* MgCdZn2S4 (P3m1, #156), +0.75% (0001) biaxial strain: AM05 calculated Eg (direct) 1.674 eV
* LaRu3Si2 (P6/mmm), at 12 GPa: PBEsol mean density of states in a window of roughly ±0.2 eV centred on EF 0.849 states/eV per atom
* TaS2 (tantalum(IV) sulfide), two-dimensional (2D) nanosheet, biaxially strained in plane by +0.8%: LDA work function Φ 6.10 eV
* Y2TaSbO8 (Cm, #8): HSEsol calculated Eg (direct) 5.160 eV